Task: estimate the r2SCAN + Landauer transport result for N in fcc Ir (at the Σ5 (001) twist GB) (interstitial segregant, 1.35 atoms/nm² of boundary) (remark: this method missed its lab check on pure metals' clean boundaries; may not be converged).
Answer: specific resistance added to the clean boundary's -0.008 fΩ m², specific resistance 0.596 fΩ m², mean electron reflection probability 54.7 % and Landauer conductance per area 0.9182 ×10¹⁵ S/m²

Q: What does r2SCAN give for a Ga atom (bonded to 4 O; 3.96 Å from the defect) at interstitial H (charge -1; as H on metal; nearest metals Ga at 1.7 Å, Zn at 1.7 Å, Ga at 3.0 Å, Ga at 3.1 Å and Ga at 3.2 Å) in amorphous GaZnO_x (Ga/Zn = 5/1) (remark: not checked against measurements; a learned potential made the glass; usually not the lowest form at this charge; includes a lasting rearrangement of the glass; without the cell's charged background, about 0.2 eV higher per unit of positive charge; with the core hole its sign may differ)?
A: The initial-state Ga 1s binding-energy shift (relative to its element's mean in the defect-free film) is 0.05 eV and the initial-state Ga 1s binding-energy shift (relative to the same atom without the defect) is 0.03 eV.

Task: estimate the G0W0@ωB97X-D3(BJ)//ωB97X-D3(BJ) result for gaseous Fe(iPr-amd) (name: (N,N'-diisopropylacetamidinato)iron) (remark: not checked against measurements; a ground state's spin is unsure).
Answer: binding energy of occupied level 19 (counted from the highest, with levels of like energy grouped) 12.9 eV, binding energy of occupied level 20 (counted from the highest, with levels of like energy grouped) 13.2 eV, binding energy of occupied level 21 (counted from the highest, with levels of like energy grouped) 13.6 eV, binding energy of occupied level 22 (counted from the highest, with levels of like energy grouped) 13.7 eV, binding energy of occupied level 23 (counted from the highest, with levels of like energy grouped) 13.7 eV and binding energy of occupied level 24 (counted from the highest, with levels of like energy grouped) 13.7 eV

Q: What does r2SCAN on HSE06 geometries give for the B_{Si}–C_{Si} center in 3C-carborundum (No. 216) (3C polytype, charge 0, spin 1/2, about Cs symmetry, nucleus: C with 1 B at 1.64 Å and 3 Si at 1.90 to 1.91 Å, 3.18 Å from the atom with the most spin, mean of 2 alike) (remark: in a test radical the isotropic part was over 25% off the all-electron value)?
A: The isotropic ¹³C hyperfine coupling a is 11.2 MHz and the axial ¹³C hyperfine coupling b (A∥ = a + 2b) is 3.16 MHz.

Q: What does r2SCAN on HSE06 geometries give for the Sr_{Hf}–Ta_{Hf} center in m-hafnium(IV) oxide (charge 0, spin 1/2, about C1 symmetry, nucleus: Ta with 7 O at 1.86 to 2.23 Å, part of the defect, 3.87 Å from the atom with the most spin) (remark: transition-metal guests' couplings missed their lab check; the isotropic part lacks core polarization; in a test radical the isotropic part was over 25% off the all-electron value)?
A: The axial ¹⁸¹Ta hyperfine coupling b (A∥ = a + 2b) is 0.11 MHz.

Task: estimate the DD-r2SCAN result for the P_{Te}–V_{Zn} center in zinc telluride (No. 216) (minimum-energy configuration at every charge state) (remark: the pair may not be bound; not checked against measurements).
Answer: lowest principal value of the elastic dipole (positive if it expands the crystal) (charge -3, Fermi level at the valence band top) -9.8 eV, middle principal value of the elastic dipole (positive if it expands the crystal) (charge -3, Fermi level at the valence band top) -9.8 eV and highest principal value of the elastic dipole (positive if it expands the crystal) (charge -3, Fermi level at the valence band top) -8.6 eV

Task: estimate the HSEsol result for Mg on Al's site next to Zr on Al's site in α-Al2O3 (R-3c) (in its lowest form at each charge) (remark: the supercell may bias an open shell's anisotropy; not checked against measurements).
Answer: lowest principal value of the elastic dipole (positive if it expands the crystal) (charge -1, Fermi level at the valence band top) 18.1 eV, middle principal value of the elastic dipole (positive if it expands the crystal) (charge -1, Fermi level at the valence band top) 30.3 eV and highest principal value of the elastic dipole (positive if it expands the crystal) (charge -1, Fermi level at the valence band top) 32.9 eV

Q: What does HSE06 give for the point defect Kᵢ in ordered ZnSe₀.₂₅S₀.₇₅ (No. 215) (ordered compound, μi set to the pure elements) (remark: a lower state may be missing; not checked against measurements)?
A: The formation energy with Fermi level in mid gap is 2.14 eV, the most stable charge with Fermi level in mid gap is 1 e and the formation energy with Fermi level at valence band top (charge +1) is 0.63 eV.

Q: What does HSE06 give for N on O's site with added H near the interface of amorphous SiO2 on amorphous InGaZnO4 (1.3 Å into the amorphous InGaZnO4 from interface 1) (remark: one site in one model; includes a wider rearrangement of the stack; an unsure charge correction; the passivant doesn't stay bonded at the defect; not checked against measurements)?
A: The passivation reaction energy (negative if exothermic) exchanging atoms with H2 molecules (Fermi level at mid-gap of amorphous InGaZnO4) is -2.14 eV.

Q: What does r2SCAN molecular dynamics give for the recoil ejection of TiH from the surface of clean TiN(100) surface after addition of 5.6 H/nm² (collective outward-normal kick to TiH, 4 Ti-N and 1 Ti-H surface bonds, Ti 2.19 Å below the highest atom, 0.71 nm² cell, 0 K) (remark: not checked against measurements; it passes close to another atom)?
A: The threshold recoil energy is 8.41 eV and the ratio of the threshold recoil energy to the frozen-atom removal energy is 1.08.

Task: estimate the RPBE result for Zn replacing Ni at the (011) twin boundary in NiSi with the MnP structure (0.66 nm² per solute atom) (remark: not checked against measurements).
Answer: Rice-Wang change in the work of separation per solute atom (negative if embrittling) (solute left where the cleavage finds it) -0.46 eV

Task: estimate the r2SCAN+rVV10 result for the band of the in-plane vibration of H bonded to three Ru (the higher in wavenumber of 2 such; one mode per cell) at the reacting site after the step OMe* → H2C=O* + H* (earlier: OMe is adsorbed alone) on pristine Ru(0001) (slab model with a cell area of 1.0 nm²) (remark: not checked against measurements; the product may have lower forms).
Answer: infrared intensity (per cell, field normal to the surface) 0.2 km/mol

Task: estimate the HSE06 on r2SCAN geometries result for an O atom (bonded to 2 In and 2 Ga at 1.90 to 2.45 Å) in amorphous InGaO_x (In/Ga = 2/1) (defect-free, melt-quenched sample 6) (remark: such values missed their lab check; a learned potential made the glass; the sign means little, as η is near 1).
Answer: quadrupole coupling C_Q of ¹⁷O 2.58 MHz

Task: estimate the ωB97X-D3(BJ) result for the transition state of the gas-phase silylation Pt(CH3)2(cod) + Si2Cl6 → Pt(SiCl3)(CH3)(cod) + SiCl3CH3 (singlet path, step 1 of 2; cod: 1,5-cyclooctadiene).
Answer: Si-C distance (bond that the reaction forms) 3.25 Å and Si-C Mayer bond order (bond that the reaction forms) 0.00

Q: What does HSE06 give for Nb on Zr's site next to a vacancy of O in monoclinic ZrO2 (P21/c) (charge 0, spin 1/2, on the O site with 4 Zr at a mean 2.21 Å, about C1 symmetry, nucleus: O with 1 Nb at 2.17 Å and 3 Zr at 2.19 to 2.22 Å, 2.17 Å from the atom with the most spin)?
A: The isotropic ¹⁷O hyperfine coupling a is 2.18 MHz, the axial ¹⁷O hyperfine coupling b (A∥ = a + 2b) is -2.81 MHz, the quadrupole coupling eQVzz/h of ¹⁷O is 1.04 MHz, the field-gradient asymmetry η is 0.69, the net spin on the atom (in its Voronoi cell) is 0.026 electrons and the net p spin on the atom (in its PAW sphere) is 0.002 electrons.

Q: What does DD-PBE0 on HSE06 geometries give for Ga on Al's site next to Zn on Al's site in wurtzite AlN (P63mc) (charge +1, spin 1, about Cs symmetry, nucleus: Al with 4 N at 1.87 to 1.91 Å, 1.91 Å from the atom with the most spin, mean of 2 alike) (remark: the isotropic part lacks core polarization)?
A: The isotropic ²⁷Al hyperfine coupling a is -11.5 MHz and the axial ²⁷Al hyperfine coupling b (A∥ = a + 2b) is 0.59 MHz.